{"compound": "BaCuSb", "space_group": "P63/mmc", "system": "(11-20) surface, 6.8 Å film", "method": "DFT-r2SCAN", "mean nearest-neighbour (NN) spacing [Å]": 2.811, "slab thickness between the outermost nuclei [Å]": 4.765, "shortest interatomic distance d_min [Å]": 2.503}
{"compound": "Rh2ZnB(110)", "space_group": "Cmcm", "system": "5.6 Å thick", "method": "DFT-r2SCAN", "mean nearest-neighbour (NN) spacing [Å]": 2.176, "slab thickness between the outermost nuclei [Å]": 4.585, "shortest interatomic distance d_min [Å]": 2.022}
{"compound": "HfNb2P(010)", "space_group": "Cmcm", "system": "9.8 Å thick", "method": "DFT-r2SCAN", "mean nearest-neighbour (NN) spacing [Å]": 2.581, "slab thickness between the outermost nuclei [Å]": 8.664, "shortest interatomic distance d_min [Å]": 2.526}
{"compound": "Ga2AlB2As5(010)", "space_group": "Cm", "system": "5.6 Å thick", "method": "DFT-HSE06", "mean nearest-neighbour (NN) spacing [Å]": 2.210, "slab thickness between the outermost nuclei [Å]": 4.602, "shortest interatomic distance d_min [Å]": 2.014}